First-principles data

formula	symmetry	functional	bulk modulus under hydrostatic pressure [GPa]
CePt2Si	Cmcm, No. 63	r2SCAN, under hydrostatic pressure	126
C2FeGd	Amm2, No. 38	r2SCAN+rVV10, under hydrostatic pressure	148
Rb2SbScSe4	P2/m, No. 10	r2SCAN+rVV10, under hydrostatic pressure	42
F4LiV	I41md, No. 109	r2SCAN+rVV10, under hydrostatic pressure	80